Formula & Space group & System & Functional & Remark & Result \\
\hline
4H-silicon carbide & - & point defect S(C), 4H polytype, charge +1, Cs symmetry, atom: the defect's S, with 4 Si as neighbours & r2SCAN & - & highest local vibrational mode (LVM) frequency with only this atom allowed to move 413 cm⁻¹; single-atom vibrational frequency along the axis of intermediate stiffness with all other atoms frozen 413 cm⁻¹; lowest principal Einstein frequency of the atom with the rest of the lattice held fixed 354 cm⁻¹ \\
interstitial carbon near the 4H-SiC(112̄0)/SiO₂ interface & - & depth 6.3 Å on the 4H-SiC side of interface 2, 1-C/2-Si bonded at q = +2, 1-C/3-Si bonded at q = -2 & HSE06 & one site in one model; this method missed its lab check & E_t − E_v (+1/0), a-SiO₂ 3.73 eV; trap level (+1/0) below E_C of a-SiO₂ 3.74 eV; 0/-1 trap level above the valence band edge of 4H-SiC 2.34 eV; thermodynamic charge-transition level ε(0/-1) below the conduction-band minimum of 4H-SiC 0.79 eV; E_t − E_v (0/-1), a-SiO₂ 4.48 eV; trap level (0/-1) below E_C of a-SiO₂ 3.00 eV \\
amorphous Si₂N₂O terminated with 1.7 NH₂, 3.4 OH and 3.4 NH per nm² & - & I atom (bonded to Hf; accepting an H bond from N; one of 3 alike) of intact adsorbed HfI4, coverage = 0.85/nm2 & r²SCAN ΔSCF on r²SCAN+rVV10 geometries & its lab check passed, but had no case like this; one small patch, and a learned potential made the glass; the surface is metastable, as it has a lower form; a bond of the surface opens & binding energy E_b of the iodine 3d5/2 level with respect to the vacuum level of the surface without adsorbates (calibrated to one measured line) 623.78 eV \\
the reaction RuCl4* → RuCl3* + Cl* on Ru(0001) precovered with 13.8 Al per nm² & - & 1.02 nm² cell & rev-vdW-DF2 & further bonds break past the saddle & d(Ru–Cl) at the transition state for the bond being cleaved 2.76 Å; ν‡ (magnitude of the imaginary frequency, fixed slab) 172 cm⁻¹; ZPE correction to the forward barrier -0.03 eV \\
the second intermediate in the aqueous cleavage of the Si-N bond of SiF2-NH in the ring SiF2NH(SiH2NH) (a cluster model of silicon nitride) by HF & - & 3 further explicit waters, etchant at 1 mol/L, associative path; at this point: adduct & ωB97M-V/SMD//B3LYP-D4 & - & Si-N WBO (bond to leaving group) 0.40; intrinsic atomic orbital (IAO) charge on the Si center 1.97 e; partial charge on the leaving nitrogen from intrinsic atomic orbital analysis -0.98 e \\
a Si vacancy near the interface of Si4O5N2 on Si(001) & - & 3.3 Å into the Si from interface 2, at a site bonded to 4 Si & r2SCAN & one site in one model; shallow levels aren't counted; includes a wider rearrangement of the stack; the carrier is trapped on other atoms nearby; its rebonding leaves an atom further out short of a bond; a broken-symmetry spin state & thermodynamically stable charge state for E_F at the Si CBM 0.00 e \\
α-Al2O3 & R-3c & Hf on Al's site, neutral, 1 unpaired electron & r²SCAN + T-matrix & not checked against measurements; leaves out scattering by the defect's spin or reorientation & lowest frequency of resonant phonon scattering, identified from phase shifts, sharp or broad 3.2 THz \\
gaseous SiCpMe3 & - & name: (cyclopentadienyl)trimethylsilane & CCSD(T)//ωB97X-D3(BJ) & not checked against measurements & vertical ionisation energy (VIE) 8.34 eV; adiabatic ionization potential 7.93 eV \\
a free-standing (111) film of 6 cation layers cut from polar orthorhombic (Pca21) HfO2 & - & polar axis c, with 1 × (OH⁻ added on the positive face and H⁺ added on the negative face), doped with 2 N for O and 1 O vacancy per 45 Å² cell, dopants in the outermost cation layer at the polarization's positive face & LDA on r²SCAN+rVV10 geometries & not checked against measurements; includes a lasting rearrangement of the host; sensitive to the arrangement of H & change in vacuum-level offset upon doping (positive-polarization face minus negative-polarization face) -0.01 eV \\
the gas-phase ligand exchange Mo(CH2CHCH2)Cp(CO)2 + BCl3 → MoCpCl(CO)2 + BCl2CH2CHCH2 & - & - & transition-state theory with Eckart tunneling on ωB97M-V//ωB97X-D3(BJ) & not checked against measurements & base-10 logarithm of the high-pressure-limit probability of reaction per collision at 100 °C -12.7; base-10 logarithm of the high-pressure-limit probability of reaction per collision at 200 °C -11.4; base-10 logarithm of the high-pressure-limit probability of reaction per collision at 300 °C -10.4; base-10 logarithm of the high-pressure-limit probability of reaction per collision at 400 °C -9.8 \\
wurtzite-type GaN with calcium substituted on 16.7% and hafnium on 16.7% of the cation sites & - & (0001) film, -2% biaxial strain, one Ga₃₂Ca₈Hf₈N₄₈ SQS, lowest-barrier unconstrained switching path found, 48 f.u. & HSE06 on r²SCAN+rVV10 geometries & - & calculated band gap E_g (at the transition state) 2.65 eV \\
bare hexagonal La2O3(0001) & - & ordered monolayer of the phosphonic acid C8H19O3P (R-PO(OH)2 → RPO3H* + H*, R = octyl, H* on a surface anion), 3.74 molecules per nm², 2 per cell & rev-vdW-DF2 & this kind of calculation missed its lab check; such tilts were far too large; protons moved, so the layer isn't quite the equation's product; includes a rearrangement of the surface & average chain tilt angle with respect to the surface normal 44.5 deg \\
β-Si₃N₄(0001) functionalized with NH₂ at 6.0/nm² and NH at 6.0/nm² & - & band of the scissor of NH2 bonded to Si (one mode per cell) at the reacting site after the step N-H* + HfCl4 → N-HfCl3* + HCl, cell area 1.5 nm² & rev-vdW-DF2 & such values missed their lab check in r2SCAN+rVV10; the product may have lower forms & wave number (harmonic) 1510 cm⁻¹ \\
(Y, P) co-doped monoclinic Hf₀.₅Zr₀.₅O₂ (P21/c) with 3.12% Y and 3.12% P on the cation sites & - & zero stress, one Hf₁₅Zr₁₅YPO₆₄ special quasirandom structure (SQS) & PBEsol & not checked against measurements & shortest edge length of the pseudo-cubic unit cell 5.138 Å; intermediate pseudocubic lattice constant 5.171 Å; longest pseudocubic lattice parameter 5.312 Å \\
rock salt AlN with Hf on 2.08% of the cation sites and C on 2.08% of the anion sites & - & stress-free, one quasi-random Al47HfCN47 cell & r²SCAN+rVV10 & - & effective coordination number around C 5.9; average bond length of C 2.030 Å \\
Zn_Al near the a-Al₂O₃/a-In₃GaZn₂O₈ interface & - & at a depth of 1.3 Å in amorphous Al₂O₃ from interface 1, 4-fold coordinated by O & TASK & one site in one model; includes a wider rearrangement of the stack; involves a charge at which the stack's own anions bond to each other; the same calculation in HSE06 missed its lab check & effective Hubbard correlation energy U of the defect at charge 0 0.44 eV \\
N_O near the a-SiO₂/a-InGaZnO₄ interface & - & 1.3 Å deep in the a-InGaZnO₄ layer measured from interface 1, bonded to 1 Ga and 2 In & r2SCAN & one site in one model; a metastable level in HSE06; the glass itself may hold the carrier; includes a wider rearrangement of the stack; not converged with the cell's size; the same calculation in HSE06 missed its lab check & E_t − E_v (+3/+2), a-InGaZnO₄ 0.86 eV; E_t − E_v (+2/+1), a-InGaZnO₄ 1.02 eV \\
amorphous InGaO_x (In/Ga = 3/1) & - & In atom (bonded to 6 O; 3.58 Å from the defect) at an O vacancy holding two H (charge +2; as one H on metal and a hydroxyl; the missing O was bonded to 3 In and 1 Ga; nearest metals Ga at 2.0 Å, In at 2.1 Å, In at 2.2 Å, In at 2.4 Å and In at 3.6 Å) & HSE06 on r²SCAN geometries & such values missed their lab check, which had only other elements; a learned potential made the glass; the sign means little, as η is near 1 & quadrupole coupling constant C_Q of ¹¹⁵In 227 MHz \\
amorphous InZnO_x (In/Zn = 1/3) & - & O atom (bonded to 1 In and 3 Zn; 2.76 Å from the defect) at two interstitial H from a split H2 (charge 0; as one H on metal and a hydroxyl; the metals nearest to either H are Zn at 1.6 Å, Zn at 1.7 Å, Zn at 2.5 Å, Zn at 2.5 Å and In at 2.7 Å) & LAK on r²SCAN geometries & such values missed their lab check; a learned potential made the glass; includes a lasting rearrangement of the glass & C_Q(¹⁷O) 3.25 MHz \\
regular Si-Si bond with added 2 H near the interface of SiO2 on relaxed Si0.5Ge0.5(001) & - & 0.7 Å from interface 2 on the Si₀.₅Ge₀.₅ side & HISS & one site in one model; not checked against measurements & passivation reaction energy E_r (products minus reactants) using H₂ molecules as the reference, with the Fermi level halfway between the Si₀.₅Ge₀.₅ band edges -0.18 eV \\
α-quartz silicon dioxide & P3₂21 & point defect P(O), best-case growth conditions for incorporation, μ_P = -0.11 eV and μ_O = -4.41 eV with the elemental standard states as zero & r²SCAN with HSE06 band edges & not converged with the cell's size; an unsure finite-size correction; not checked against measurements & defect formation energy at the valence band maximum (q = +4) -3.27 eV \\
single silicon vacancy near the boundary between SiO₂ and (110) Si₀.₇₅Ge₀.₂₅ epitaxially strained to Si & - & 2.9 Å from interface 1 on the Si₀.₇₅Ge₀.₂₅ side & TASK & one site in one model; one charge is only metastable; includes a wider rearrangement of the stack; its rebonding leaves an atom further out short of a bond; the same calculation in HSE06 missed its lab check & (+1/0) charge transition level above the VBM of Si₀.₇₅Ge₀.₂₅ -0.39 eV \\
diamond cubic Si & Fd-3m & S on Si's site next to Te on Si's site, net spin 0 μB at charge +2 and 1 μB at charge +1 & r2SCAN & depends on the cell's size; this method missed its lab check & (+1/+2) level relative to the valence band maximum 0.46 eV; (+1/+2) level's depth below the conduction band minimum 0.31 eV \\
Co & Fm-3m & solute Cu on the (111) surface, unreconstructed, with the B step (close-packed, with a triangular microfacet), on the vicinal (332) surface with terraces 11.3 Å wide, one Cu per 7.3 Å of step, with Cu in place of a step-edge Co atom & r²SCAN+rVV10 on rescaled PBEsol geometries & - & atomic magnetic moment of copper 0.0 μB \\